Q: What does DFT (PBEsol) give for Au6BaCa3Cu2 in R3m?
A: The formation energy is -0.48 eV/atom.

Q: What does DFT (PBEsol) give for Pb6SSeTe4 in Cm?
A: The formation energy is -0.42 eV/atom.

Q: What does revTPSS give for C10H15N3O8 in P1 (remark: doubtful: it includes the strain energy of another functional's geometry)?
A: The formation energy is -0.48 eV/atom.

Task: estimate the optB88-vdW result for AgIr6Pt in P4/mmm.
Answer: formation energy 0.27 eV/atom

Q: What does hybrid DFT (HSE06) give for Ca2CdO3 in Immm?
A: The formation energy is -2.36 eV/atom.

In experiments on FeS (troilite, P-62c), the formation enthalpy is -100 kJ/mol (298.15 K).
Task: estimate the RPA@PBEsol result for FeS (ferrous sulfide) in P63/mmc (remark: doubtful: it includes the strain energy of another functional's geometry).
Answer: formation energy -0.31 eV/atom

Task: estimate the DFT (PBEsol) result for F3NO4Sn3 in R3.
Answer: formation energy -1.35 eV/atom

Task: estimate the hybrid DFT (HSE06) result for CaCdMg2Se4 in Fmmm.
Answer: formation energy -1.36 eV/atom

Q: What does DFT (PBEsol) give for Co6Ge6Ti in P6/mmm?
A: The formation energy is -0.37 eV/atom.

Q: What does HSE06+D3(BJ) give for AlGaSe2Te in R3m (remark: doubtful: it includes the strain energy of another functional's geometry)?
A: The formation energy is -0.64 eV/atom.

Q: What does DFT-LDA give for Ru3Si in Fm-3m (remark: doubtful: it includes the strain energy of another functional's geometry)?
A: The formation energy is 0.08 eV/atom.

Task: estimate the DFT (r2SCAN) result for Mn2P (dimanganese phosphide) in P63/mmc.
Answer: formation energy 0.07 eV/atom

Task: estimate the hybrid DFT (HSE06) result for Cd3HgS4 in R3m (remark: doubtful: it includes the strain energy of another functional's geometry).
Answer: formation energy -0.61 eV/atom

Q: What does rev-vdW-DF2 give for YPo in P63/mmc?
A: The formation energy is -0.97 eV/atom.

Q: What does DFT (PBEsol) give for FeNTi in P4/nmm?
A: The formation energy is -1.20 eV/atom.

Q: What does r2SCAN+rVV10 give for C3Si2Sn in P3m1?
A: The formation energy is 0.64 eV/atom.